Computed values

ωB97X-D3(BJ) predicts that the saddle point of the gas-phase RhCl3 + HN(CH3)2 → Rh(N(CH3)2)Cl2 + HCl protolysis step (triplet PES) has a r_Rh–Cl (breaking bond) of 2.68 angstrom, a bond order (Mayer) of the Rh–Cl bond undergoing cleavage of 0.42, a r_H–N (breaking bond) of 1.69 angstrom, a bond order (Mayer) of the H–N bond undergoing cleavage of 0.11, a length of the developing rhodium–nitrogen bond of 1.93 angstrom and a Mayer bond order of the incipient Rh···N bond of 0.93.